We ran HISS on an N vacancy with added H and F near the interface of Si3N4 on the polar faces of GaN (1.4 Å deep in GaN, interface 1, Ga-face (0001) GaN/Si3N4) (remark: one site in one model; the same calculation in HSE06 missed its lab check) and found that its transition level above valence band of GaN (+3/+1) is 2.48 eV.
When an O atom (bonded to 2 In and 1 Ga at 1.92 to 2.13 Å) in amorphous In-Ga-Zn oxide (In:Ga:Zn = 10:1:1) (defect-free, quenched sample 6) is calculated with r²SCAN (remark: such values missed their lab check; a learned potential made the glass; the sign means little, as η is near 1), the quadrupole coupling C_Q of ¹⁷O is 4.33 MHz and the field-gradient asymmetry η is 0.91.
When the Y-N pair (Y_Al–N_i) in aluminium nitride (charge -3, atom: Al with 5 N at 1.91 to 2.02 Å, 2.0 Å from the defect) is calculated with HSE06 ΔSCF on r2SCAN geometries (remark: such values missed their lab check, which had only other elements), the core-level Al 2p binding-energy shift (relative to the perfect crystal) is -1.75 eV.
We ran r2SCAN+rVV10//rev-vdW-DF2 on the reaction Sc(N(CH3)2)3* + H* → Sc(N(CH3)2)2* + HN(CH3)2* on Sc/Si-terminated ScSi(010) (axes c < a < b) (remark: the same calculation in rev-vdW-DF2 missed its lab check; the saddle is only one stage's, and another may be higher; DFT didn't follow the whole path) and found that its activation barrier from the separately adsorbed reactants is 1.77 eV.
When gas-phase ligand exchange between Nb(CH3)F4 and Al(CH3)3 to form Nb(CH3)2F3 and Al(CH3)2F is calculated with PW6B95-D3(BJ)//ωB97X-D3(BJ) (remark: not checked against measurements), the reaction enthalpy at 298 K is -35.1 kJ/mol.
We ran r²SCAN on an In atom (bonded to 5 O; 3.86 Å from the defect) at an O vacancy (charge +2; the missing O was bonded to 1 In and 2 Ga; nearest metals In at 1.9 Å, Ga at 2.2 Å, Ga at 2.7 Å, Ga at 3.4 Å and Ga at 3.5 Å) in amorphous In-Ga-Zn-O (In:Ga:Zn = 3:2:1) (remark: such values missed their lab check, which had only other elements; a learned potential made the glass; includes a lasting rearrangement of the glass) and found that its quadrupole coupling C_Q of ¹¹⁵In is 269 MHz and its field-gradient asymmetry η is 0.26.
When Zr_W at the 71° mixed 1/2⟨111⟩ dislocation in cubic wolfram (Im-3m, cubic) (b = 1/2⟨111⟩, line direction ⟨111⟩, slip plane (110), defect spacing of 8.2 Å along the line) is calculated with r2SCAN on PBEsol geometries (remark: this method missed its lab check), the binding energy to the dislocation (positive if they attract) is 0.97 eV.
When an unsupported (0001) film with a thickness of 1.12 nm, made of hexagonal rhenium (P63/mmc, hexagonal) (5-layer slab at 300 K, current in the [1-100] direction) is calculated with PBEsol on rescaled r2SCAN geometries (remark: not checked against measurements), the ballistic conductance per width (Fermi level shifted by -0.2 eV) is 18.0 G₀/nm, the ballistic conductance per width (Fermi level shifted by -0.1 eV) is 18.3 G₀/nm, the ballistic conductance per width (Fermi level shifted by +0.1 eV) is 19.1 G₀/nm and the ballistic conductance per width (Fermi level shifted by +0.2 eV) is 19.3 G₀/nm.
We ran DD-r2SCAN on Ir at the Ga position in CuAu-type As2GaIn (ordered alloy, ground-state structure in each charge state) (remark: not checked against measurements) and found that its relaxation volume (charge +2, Fermi level at the valence band top) is 0.9 Å³, its relaxation volume (charge +2, Fermi level at the conduction band bottom) is 32.8 Å³, its slope of the formation energy with tensile biaxial strain in the (001) plane (charge +2, Fermi level at the valence band top) is -66 meV/% and its slope of the formation energy with tensile strain under uniaxial stress along [100] of the tetragonal cell (charge +2, Fermi level at the valence band top) is -32 meV/%.
We ran PBE0-D3(BJ)/SMD//B3LYP-D4 on the silicon nitride wet-etch step in which H2O cleaves the Si-N bond of the model cluster Si(OH)3-NHSiH3 in aqueous solution (microsolvated by 4 additional waters, in pure water, associative channel) (remark: this method missed its lab check; the change with temperature is unreliable; ωB97M-V's Si-N barriers are far below those from measured etch rates) and found that its log10 of the Eyring rate per bond in s⁻¹ (80 °C, in pure water) is -0.7 and its log10 of the Eyring rate per bond in s⁻¹ (160 °C, in pure water) is -0.2.
We ran HSE06-D3(BJ)//r2SCAN+rVV10 on a neutral S atom on N's site in GaN(11-20) clean surface (1.14 nm² supercell) (remark: r2SCAN+rVV10 missed its lab check; its electronic state is in doubt; may include the trapping of the dopant's carrier) and found that its segregation energy from the fifth atomic layer to the top atomic layer (negative if favourable) is -2.67 eV, its segregation energy from the fifth atomic layer to the second atomic layer (negative if favourable) is -1.24 eV, its segregation energy from the fifth atomic layer to the third atomic layer (negative if favourable) is -0.61 eV and its segregation energy from the fifth atomic layer to the fourth atomic layer (negative if favourable) is -0.35 eV.
When an Hf atom inserted into amorphous InGaZnO4 (q = +4, mean over supercells) is calculated with PBEsol on r2SCAN geometries (remark: not checked against measurements; a learned potential made the glass; a lower path may be missing), the barrier to migrate 10 Å from its lowest site is 4.16 eV.
When the reaction O-H* + O-Y(MeCp)2* → (O)2Y(MeCp)* + MeCpH (later ligand exchange; following O-H* + Y(MeCp)3 → O-Y(MeCp)2* + MeCpH; the grafted Y is bonded to one O and one OH of the surface) on amorphous SiO2 with a surface OH density of 4.1 nm⁻² (cell area 1.45 nm²) is calculated with r2SCAN+rVV10 (remark: this method missed its lab check on barriers; one patch of a glass that a learned potential made), the activation barrier (from the start of the path) is 0.72 eV and the reverse barrier (from the adsorbed products) is 0.67 eV.
We ran HSE06-D3(BJ)//r2SCAN+rVV10 on the etch step *Zr + *OH + HCl(g) + H2O(g) → *Zr-Cl + H2O(g) + H2O(g) (HCl turning OH into H2O, with H2O as the proton's relay) on hydroxylated monoclinic ZrO2 (-111) surface with terminal OH, bridging OH and H2O at 2.3, 2.3 and 2.3 nm⁻² (cell area 1.33 nm²) and found that its calculated gap of the thin slab with its surface states (before the step) is 5.58 eV, its highest occupied level of the slab (before the step, relative to vacuum) is -7.37 eV, its lowest unoccupied level of the slab (before the step, relative to vacuum) is -1.79 eV, its calculated gap of the thin slab with its surface states (after the step, with any gaseous product gone) is 5.49 eV, its highest occupied level of the slab (after the step, with any gaseous product gone, relative to vacuum) is -7.53 eV and its lowest unoccupied level of the slab (after the step, with any gaseous product gone, relative to vacuum) is -2.03 eV.
We ran rev-vdW-DF2 on BCl3 adsorbed on bare tetragonal W2N(001), of the β-Mo2N type (coverage 0.68 per nm², intact) (remark: the same calculation in r2SCAN+rVV10 missed its lab check; the surface is metastable, as it has a lower form) and found that its adsorption energy (negative if bound) is -2.57 eV.
We ran DD-r2SCAN on S at the O position in rutile tin(IV) oxide (net spin moment: 0 μB for charge +6, 1 μB for charge +5, metastable defect configuration for charge +5) (remark: it has rearranged away from the named sites; one charge is never the lowest (negative U); the same atoms are lower as another defect; an unsure charge correction) and found that its mass-weighted displacement ΔQ between the charge states (+6/+5) is 6.13 amu^½ Å and its largest displacement of an atom between the charge states (+6/+5) is 0.63 Å.
When cleavage through a sheet of Cu on Ru sites in the (0001) plane of Ru (P63/mmc) (5.26 Cu per nm² or 1 per 3 primitive cells of the plane, neutral cell, cut between atomic planes 2.13 Å apart) is calculated with RPBE on rescaled r2SCAN geometries (remark: not checked against measurements), the change in the rigid work of separation per Cu atom (from the pure crystal's) is -0.92 eV, the peak traction (in rigid separation, estimated at r2SCAN's peak opening) is 30.8 GPa and the relative change in the peak traction (from the pure crystal's, estimated at r2SCAN's peak opening) is -11.6 %.
When the reactant complex of the gas-phase abstraction Ru(MeCp)2 + O → Ru(cyclo[C(CH2)CHCHCHCH])(MeCp) + OH (spin triplet) is calculated with PW6B95-D3(BJ)//ωB97X-D3(BJ) (remark: not checked against measurements), the enthalpy at 298 K relative to the separated reactants is -46.1 kJ/mol.
When TaN (P-62m) (ε-phase structure, in shear on (11-20) along [0001], other stresses relaxed) is calculated with r²SCAN, the distance between the Ta-N neighbours that the load stretches most (at 17.5% shear strain) is 2.477 Å, the distance between the Ta-N neighbours that the load stretches most (at 19.2% shear strain) is 2.543 Å and the distance between the Ta-N neighbours that the load stretches most (at 21% shear strain) is 2.614 Å.
We ran r²SCAN on an O atom (bonded to 2 In and 2 Zn; 3.43 Å from the defect) at an O vacancy holding one H (charge -1; as H on metal; the missing O was bonded to 2 In and 2 Zn; nearest metals Zn at 1.7 Å, Zn at 2.0 Å, In at 2.3 Å, In at 2.4 Å and Ga at 3.5 Å) in amorphous In-Ga-Zn-O (In:Ga:Zn = 5:1:3) (remark: not checked against measurements; a learned potential made the glass; it may ionize in a larger cell; metals trap two of the electrons, and in HSE06 such forms are almost never as stable as charge +1; without the cell's charged background, about 0.2 eV higher per unit of positive charge; with the core hole its sign may differ) and found that its initial-state O 1s binding-energy shift (relative to its element's mean in the defect-free film) is 0.25 eV and its initial-state O 1s binding-energy shift (relative to the same atom without the defect) is 0.03 eV.
We ran B3LYP-D4/C-PCM on the wet-chemical oxidation of SiGe by aqueous peracetic acid as modeled at the Si-H bond of the SiH(GeH3)2-H cluster (microsolvated by 3 additional waters, 1 mol/L etchant, concerted oxidation) (remark: this method missed its lab check) and found that its Gibbs energy rise at 25 °C (between the two points that set ωB97M-V's barrier) is 120.8 kJ/mol.
When a Zn atom (bonded to 4 O; 3.75 Å from the defect) at an O vacancy with one H 2.1 Å away (charge -1; as H on metal; the missing O was bonded to 2 In and 2 Zn; the metals nearest to the vacant site are In at 1.4 Å, Zn at 2.2 Å, Zn at 2.6 Å, Zn at 2.7 Å and In at 2.7 Å) in amorphous In-Ga-Zn-O (In:Ga:Zn = 5:1:6) is calculated with r²SCAN (remark: such values missed their lab check; a learned potential made the glass; the structure isn't a minimum in HSE06; it may ionize in a larger cell; metals trap two of the electrons, and in HSE06 such forms are almost never as stable as charge +1), the quadrupole coupling C_Q of ⁶⁷Zn is 15.1 MHz and the field-gradient asymmetry η is 0.32.
When antipolar orthorhombic (Pbca) Hf0.5Zr0.5O2 with Sr on 6.25% of the cation sites and compensating vacancies on 3.12% of the O sites (clamped to the polar phase's (001) plane at 0% biaxial strain, in its own lowest orientation, one quasi-random Hf15Zr15Sr2O62 cell) is calculated with r2SCAN+rVV10 (remark: not checked against measurements), the shortest edge of the pseudocubic cell is 5.046 Å, the middle edge of the pseudocubic cell is 5.103 Å and the longest edge of the pseudocubic cell is 5.275 Å.
When the C-O pair (C_B–O_N) in c-boron nitride (charge -1, spin 1/2, about Cs symmetry, nucleus: N with 4 B at 1.54 to 1.59 Å, 2.42 Å from the atom with the most spin) is calculated with HSE, the isotropic ¹⁴N hyperfine coupling a is 5.84 MHz, the axial ¹⁴N hyperfine coupling b (A∥ = a + 2b) is 0.86 MHz, the quadrupole coupling eQVzz/h of ¹⁴N is -0.55 MHz, the field-gradient asymmetry η is 0.77, the net spin on the atom (in its Voronoi cell) is 0.016 electrons and the net s spin on the atom (in its PAW sphere) is 0.002 electrons.
We ran HSE06 on r2SCAN geometries on an O atom (bonded to 1 In and 2 Ga; 3.62 Å from the defect) at interstitial H (charge -1; as H on metal; nearest metals In at 1.8 Å, In at 2.0 Å, Ga at 2.8 Å, Ga at 2.8 Å and In at 3.2 Å) in amorphous In-Ga-O with In:Ga = 1:5 (remark: such values missed their lab check; a learned potential made the glass; usually not the lowest form at this charge; includes a lasting rearrangement of the glass) and found that its quadrupole coupling C_Q of ¹⁷O is 5.46 MHz.
When a C atom (in C2H4; bonded to 2 H and C, and to C of the surface) of reacted C2H4 (turned into C3H7 (with CH3 from the slab, on Si)) on CH3-terminated Si(111) (one CH3 per surface Si atom) (adsorbate coverage of 0.87 per nm²) is calculated with r2SCAN on r2SCAN+rVV10 geometries (remark: other products may be lower), the Bader charge of C (ground state) is 0.05 e, the Bader charge of C (with the core hole, counting its charge) is -1.08 e and the adsorbate's gain of Bader electrons with the core hole (which overstates the charge transfer) is 0.75.
When the reaction Hf(HCOO)2* + F* + HCOOH(g) → Hf(HCOO)3* + HF(g) at a top Hf atom (originally bonded to 6 F; already out on the surface, 6.3 Å from its lattice site) on surface-fluorinated monoclinic HfO2(-111) (F coverage: 18.3 atoms/nm²) (for a reconstructed variant of the surface, lateral cell area 1.31 nm²) is calculated with HSE06-D3(BJ)//r2SCAN+rVV10 (remark: not checked against measurements; includes a rearrangement of the surface; the surface has many rebuilt forms, and lower ones may exist; the surface is metastable, as it has a lower form), the reaction energy of the ligand's uptake is 0.03 eV.
We ran r²SCAN on cubic ZnS (F-43m) with Br on 3.12% of the S sites (8.0×10²⁰ cm⁻³) (periodic array of neutral dopants, at the undoped r2SCAN lattice) (remark: not checked against measurements) and found that its change from spin-orbit coupling in the Fermi level's depth in the band (undoped host with as many electrons in rigid bands) is -0.001 eV.
We ran optB88-vdW//rev-vdW-DF2 on the reaction Rh(CH2CHCHCH2)(Cp)* → Rh(cyclo[CCHCHCHCH])(CH2CHCHCH2)* + H* on Rh(111) precovered with 5.7 NH per nm² (supercell area of 1.57 nm²) (remark: the same calculation in rev-vdW-DF2 missed its lab check on clean surfaces' barriers) and found that its energy of the transition state relative to the gas-phase reactant is -0.52 eV and its energy of the transition state less that on the clean surface, both relative to the gas is 1.70 eV.
We ran ωB97M-V/SMD//B3LYP-D4 on the aqueous cleavage of the Si-C bond of SiH-CH2 at a corner of the cage Si4(CH2)6, whose other corners bear H (a cluster model of SiC) by OH⁻ (3 further explicit waters, etchant at 1 mol/L, direct path with no adduct) (remark: this method missed its lab check) and found that its Gibbs energy of the reactant complex relative to the separated reactants (25 °C) is 33.7 kJ/mol, its Gibbs energy of the first transition state relative to the separated reactants (Si-O forms and Si-C breaks, 25 °C) is 131.2 kJ/mol, its Gibbs energy of the intermediate relative to the separated reactants (with the bond broken and a new group on the center, 25 °C) is 116.1 kJ/mol, its Gibbs energy of the second transition state relative to the separated reactants (H transfer, 25 °C) is 118.1 kJ/mol and its Gibbs energy of the product complex relative to the separated reactants (25 °C) is -64.2 kJ/mol.
We ran PBEsol on HSE06 geometries on an O vacancy with added F (charge +1; 1.8 Å into the amorphous Al2O3 from the interface; nearest its centre are F at 0.0 Å, Al at 1.8 Å and Al at 1.9 Å) in a stack of amorphous Al2O3 film on amorphous In3GaZn2O8 (remark: atoms' shifts narrowly missed their lab check; one small model of the interface; includes a wider rearrangement of the stack) and found that its initial-state O 1s binding-energy shift caused by the defect (one atom 2.7 Å from the defect's centre, the higher in value of 2 sorts there) is 0.65 eV, its initial-state O 1s binding-energy shift caused by the defect (one atom 2.8 Å from the defect's centre, the lower in value of 2 sorts there) is 0.16 eV, its initial-state O 1s binding-energy shift caused by the defect (one atom 2.8 Å from the defect's centre, the higher in value of 2 sorts there) is 0.32 eV, its initial-state O 1s binding-energy shift caused by the defect (one atom 3.0 Å from the defect's centre) is 0.12 eV, its initial-state O 1s binding-energy shift caused by the defect (one atom 3.1 Å from the defect's centre) is -0.09 eV and its initial-state O 1s binding-energy shift caused by the defect (one atom 3.3 Å from the defect's centre) is 0.01 eV.
When Mg at the vanadium position in trigonal divanadium nitride (P-31m, trigonal) is calculated with RPBE on r2SCAN geometries (remark: not checked against measurements), the solution energy (against bulk Mg and bulk V) is 1.60 eV.